{"compound": "Ga3AlN2AsP", "space_group": "Cm", "method": "revPBE+D3(BJ)", "remark": "doubtful: it includes the strain energy of another functional's geometry", "ΔE_mix vs. Cmm2 Ga3AlN2P2 and Cmm2 Ga3AlN2As2 [meV per atom]": 3.000}